Simulation summary

| Compound | Symmetry | Functional | Formation enthalpy [eV/atom] |
|---|---|---|---|
| KCr3S3 | P63/m | DFT-r2SCAN | -0.98 |
| Pd$_{2}$HfIn | No. 225 | DFT-r2SCAN | -0.73 |
| Ca3Ni7Si2 | R-3m | DFT-r2SCAN | -0.38 |
| TcSb2O5 | C2/m | DFT-r2SCAN | -1.39 |